Q: What does HISS give for a SrPd2In(10-10) slab in P63/mmc, No. 194 (7.9 Å film) (remark: doubtful)?
A: The N(E) within ~0.2 eV of EF is 0.421 states/eV per atom.